Calculated properties

NiCo3Se8 (space group C2/m); DFT (r2SCAN); density of states within about 0.4 eV of the Fermi level 0.516 states/eV per atom
ZnWNb6 (space group I4/mmm); HISS; density of states within about 0.4 eV of the Fermi level 0.812 states/eV per atom